First-principles data

Q: What does r2SCAN on HSE06 geometries give for a Mg atom occupying a Ga lattice site neighboring F at an interstitial site in wurtzite GaN (charge -1, spin 1/2, about Cs symmetry, nucleus: Ga with 4 N at 1.94 to 1.95 Å, 4.15 Å from the atom with the most spin, mean of 2 alike)?
A: The quadrupole coupling eQVzz/h of ⁶⁹Ga is -1.36 MHz and the net spin on the atom (in its Voronoi cell) is 0.003 electrons.

Q: What does HSE06 give for a Ti atom occupying a Ga lattice site neighboring a Zn atom occupying a Ga lattice site in monoclinic Ga2O3 (charge +1, spin 1/2, on the Ga site with 4 O at a mean 1.84 Å and the Ga site with 6 O at a mean 2.00 Å, about C1 symmetry, nucleus: Ga with 4 O at 1.83 to 1.87 Å, 3.29 Å from the atom with the most spin)?
A: The quadrupole coupling eQVzz/h of ⁶⁹Ga is 19.4 MHz, the field-gradient asymmetry η is 0.75, the net spin on the atom (in its Voronoi cell) is -0.002 electrons, the net s spin on the atom (in its PAW sphere) is -0.002 electrons, the net p spin on the atom (in its PAW sphere) is -0.003 electrons and the net d spin on the atom (in its PAW sphere) is 0.001 electrons.